According to GGA-PBEsol, MgSc₄Ag₂Zn (space group R3̄m) has an electronic DOS in a window of about ±0.4 eV centered on the Fermi energy of 1.048 states/eV per atom.

At the r²SCAN level, carbon on the boron site in AlB2-type plutonium diboride (1 in 24) (remark: not the ground state; doubtful: the cells may be in different spin or electronic states, so their differences needn't come from the stated change) shows an electronic DOS in a window of about ±0.4 eV centered on the Fermi energy of 0.668 states/eV per atom, a spin polarization ratio near the Fermi energy of 44.09 %, a total spin magnetic moment of the cell of 48.13 μB and a highest spin moment of any atom of 4.199 μB.

According to GGA-PBEsol, a neutral rhodium vacancy in Rh₄Ni (space group I4/m) (30-atom cell) has an electronic DOS in a window of about ±0.4 eV centered on the Fermi energy of 1.533 states/eV per atom.

According to HSE, Sr₂Ag₃InBi₄ (space group C222) has an electronic DOS in a window of about ±0.4 eV centered on the Fermi energy of 0.228 states/eV per atom.

According to LDA (VWN), PdNi₂Sn (space group P4/mmm) has an electronic DOS in a window of about ±0.4 eV centered on the Fermi energy of 0.771 states/eV per atom.

At the vdW-DF level, α-titanium monoxide (remark: doubtful: the average over energy may be far from the value at the Fermi level itself, and can even change the other way) shows an electronic DOS in a window of about ±0.4 eV centered on the Fermi energy of 0.441 states/eV per atom.

According to r²SCAN+D3(BJ), calcium on the indium site (3-fold site) in In₃Se₄ (space group R3̄m) (1 in 12) (remark: doubtful) has an electronic DOS in a window of about ±0.4 eV centered on the Fermi energy of 0.170 states/eV per atom.

According to GGA-PBEsol, Ta₃W₂ (space group I4/mmm) has an electronic DOS in a window of about ±0.4 eV centered on the Fermi energy of 0.894 states/eV per atom.

At the HSE level, a neutral Sn vacancy (site 2 of 5) in Sn5Ge9 (space group Cm) (42-atom cell) shows an electronic DOS in a window of about ±0.4 eV centered on the Fermi energy of 0.176 states/eV per atom.

At the BEEF-vdW level, neutral cobalt on the manganese site in MnRuCoGa (space group F4̄3m) (32-atom cell) shows an electronic DOS in a window of about ±0.4 eV centered on the Fermi energy of 0.885 states/eV per atom, a spin polarization ratio near the Fermi energy of 46.56 %, a total spin magnetic moment of the cell of 25.29 μB and a highest spin moment of any atom of 2.752 μB.

At the optPBE-vdW level, Zr6ZnSb2 (space group P31m) shows an electronic DOS in a window of about ±0.4 eV centered on the Fermi energy of 0.807 states/eV per atom.

At the r²SCAN+D3(BJ)-ATM level, Pd₇B₃ (space group P6₃mc) shows an electronic DOS in a window of about ±0.4 eV centered on the Fermi energy of 0.321 states/eV per atom.

According to r²SCAN, neutral zirconium on the silicon site in Zr₂PtSi₂ (space group Immm) (35-atom cell) has an electronic DOS in a window of about ±0.4 eV centered on the Fermi energy of 0.503 states/eV per atom.

At the HSE12 level, a neutral Pd vacancy in LaPdGaN (space group P4/nmm) (32-atom cell) shows an electronic DOS in a window of about ±0.4 eV centered on the Fermi energy of 0.262 states/eV per atom.

According to rev-vdW-DF2, Hg substituting for Zn in Zr3Pt2PdZn3 (space group P31m) (1 in 9) has an electronic DOS in a window of about ±0.4 eV centered on the Fermi energy of 0.630 states/eV per atom.

At the GGA-PBEsol level, TbNi₂Si₂ (space group I4/mmm) shows an electronic DOS in a window of about ±0.4 eV centered on the Fermi energy of 1.766 states/eV per atom, a spin polarization ratio near the Fermi energy of -64.98 % and a highest spin moment of any atom of 5.974 μB.